Calculated properties

Q: What does SevenNet-l3i5 (machine-learned potential) give for Al4Nb3C6 [R-3m] (remark: without LO-TO splitting)?
A: The top zone-centre optical mode is 829 cm-1.